Relaxed structures from a DFT study of ScCp2Cl adsorbed on Al/Sc-terminated Al3Sc(111) precovered with 2.5 (Cp) per nm²

They can include metastable forms and reference structures, such as a clean host or a free molecule. Learned potentials proposed many of the starting structures, and made any amorphous part.

A slab (Al84C25H25Sc28), relaxed in rev-vdW-DF2 with the first 56 atoms held:
162
Lattice="15.3199 0 0 -7.66 13.2674 0 0 0 30" pbc="T T F"
Sc 0 0 6
Al 7.66 0 6
Al 2.736 0.948 6
Al 10.396 0.948 6
Sc 5.471 1.895 6
Al 13.131 1.895 6
Al 0.547 2.843 6
Al 8.207 2.843 6
Al 3.283 3.791 6
Sc 10.943 3.791 6
Al -1.641 4.738 6
Al 6.019 4.738 6
Sc 1.094 5.686 6
Al 8.754 5.686 6
Al -3.83 6.634 6
Al 3.83 6.634 6
Al -1.094 7.581 6
Sc 6.566 7.581 6
Al 1.641 8.529 6
Al 9.301 8.529 6
Sc -3.283 9.477 6
Al 4.377 9.477 6
Al -0.547 10.424 6
Al 7.113 10.424 6
Al -5.471 11.372 6
Sc 2.189 11.372 6
Al -2.736 12.32 6
Al 4.924 12.32 6
Al 6.019 0.316 8.364
Al 13.678 0.316 8.364
Al 1.094 1.264 8.364
Sc 8.754 1.264 8.364
Al 3.83 2.211 8.364
Al 11.49 2.211 8.364
Sc -1.094 3.159 8.364
Al 6.566 3.159 8.364
Al 1.641 4.107 8.364
Al 9.301 4.107 8.364
Sc 4.377 5.054 8.364
Al 12.037 5.054 8.364
Al -0.547 6.002 8.364
Al 7.113 6.002 8.364
Al 2.189 6.95 8.364
Sc 9.848 6.95 8.364
Al -2.736 7.897 8.364
Al 4.924 7.897 8.364
Sc 0 8.845 8.364
Al 7.66 8.845 8.364
Al -4.924 9.793 8.364
Al 2.736 9.793 8.364
Al -2.189 10.74 8.364
Sc 5.471 10.74 8.364
Al 0.547 11.688 8.364
Al 8.207 11.688 8.364
Sc -4.377 12.636 8.364
Al 3.283 12.636 8.364
Sc 12.04 0.643 10.714
Al -0.556 1.627 10.749
Sc 2.193 2.529 10.725
Sc 7.663 4.42 10.687
Sc -2.192 6.325 10.719
Sc 3.28 8.211 10.704
Al -1.604 9.153 10.746
Sc 8.746 10.113 10.738
Sc -1.102 12.001 10.723
Al -5.992 12.943 10.749
Al 4.38 0.64 10.828
Al 7.086 1.586 10.785
Al 9.855 2.541 10.809
Al 4.935 3.474 10.817
Al 12.574 3.484 10.809
Al 0.014 4.433 10.817
Al 2.727 5.381 10.805
Al 10.401 5.361 10.821
Al 5.493 6.331 10.815
Al 0.547 7.251 10.808
Al 8.195 7.271 10.815
Al -4.409 8.182 10.752
Al 6.016 9.157 10.828
Al 1.101 10.13 10.806
Al -3.854 11.089 10.752
Al 3.809 11.071 10.814
Al 6.527 11.983 10.751
Al 1.644 12.934 10.789
Sc 15.309 0.006 13.038
Al 7.676 0.079 13.037
Al 10.32 0.936 13.036
Al 1.572 8.565 13.037
Sc -3.301 9.475 13.037
Al 2.66 0.867 13.127
Al 13.219 1.892 13.127
Al 8.186 2.799 13.058
Al 3.324 3.871 13.051
Al -1.613 4.682 13.053
Al 6.003 4.781 13.112
Al 8.777 5.728 13.081
Al 3.896 6.605 13.076
Al -1.127 7.654 13.145
Al 9.391 8.503 13.123
Al 4.366 9.554 13.08
Al -0.623 10.36 13.137
Al 7.062 10.541 13.11
Al -2.815 12.248 13.138
Al 0.515 2.803 13.181
Al -3.853 6.681 13.178
Al 4.947 12.322 13.197
Al -5.481 11.383 13.289
Sc 5.407 1.869 13.606
Sc 10.941 3.762 13.596
Sc 1.09 5.717 13.613
Sc 6.595 7.671 13.645
Sc 2.119 11.385 13.671
C 11.147 2.433 15.749
C 7.463 8.917 15.703
H 8.128 9.779 15.679
C 5.197 0.556 15.786
H 3.039 1.155 15.802
C 4.087 1.447 15.753
H 11.322 1.361 15.775
C 4.59 2.772 15.827
C 9.894 3.102 15.819
H 13.231 3.191 15.836
C 12.169 3.415 15.787
C 2.286 5.638 15.836
C 0.229 6.657 15.818
C 1.631 6.893 15.788
C 7.867 7.562 15.84
H 2.122 7.859 15.832
C 6.045 8.959 15.783
H 5.451 9.869 15.799
C 1.262 10.365 15.842
C 0.759 11.69 15.796
H -0.295 11.958 15.798
C 6.379 1.335 15.883
H 8.917 2.633 15.893
C 6.007 2.704 15.9
H 3.991 3.67 15.919
C 10.146 4.494 15.889
C 1.297 4.62 15.882
C 11.554 4.694 15.865
C 0.026 5.256 15.875
H 3.361 5.5 15.905
H 8.9 7.229 15.901
H -0.551 7.413 15.887
H 0.651 9.469 15.876
C 1.861 12.579 15.892
H -2.529 12.739 15.855
H 9.459 0.392 15.965
H 7.385 0.95 16.009
H 6.684 3.545 16.03
H 1.474 3.553 15.997
H -0.932 4.765 15.991
H 9.393 5.264 16.023
H -3.257 5.649 15.98
C 6.703 6.767 15.993
C 5.574 7.632 15.957
C 2.675 10.435 15.951
C 3.046 11.806 15.984
H 4.54 7.338 16.116
H 3.347 9.593 16.081
H 4.055 12.191 16.126
H 6.676 5.696 16.174
